{"compound": "SrPt5", "space_group": "P6/mmm", "system": "Co substituting for Pt (6-fold site), 1 in 30", "method": "DFT-PBEsol", "remark": "doubtful", "total spin moment per cell [Bohr magnetons]": 1.98}